We ran r²SCAN-D4/SMD//B3LYP-D4 on the aqueous cleavage of the Ge-O bond of Ge(OH)F2-OGe(OH)3 (a cluster model of GeO2) by HF (3 further explicit waters, etchant at 1 mol/L, associative path) (remark: this method missed its lab check) and found that its free energy of TS5 (Ge-O bond breaking) at 25 °C with respect to the separated reactants is 1.0 kJ/mol and its free energy of the product complex with respect to the isolated reactants at 25 °C is -24.6 kJ/mol. We ran LC-ωPBE-D3(BJ)/SMD//B3LYP-D4 on the aqueous cleavage of the Si-N bond of Si(CH3)(NH2)2-NHSiH3 (a cluster model of SiCN) by HF (3 further explicit waters, etchant at 1 mol/L, associative path) (remark: this method missed its lab check; in ωB97M-V/SMD it lies below a neighboring minimum, so is no barrier from that side) and found that its ΔG(TS5) vs. separated reactants (H transfer, 25 °C) is -9.8 kJ/mol.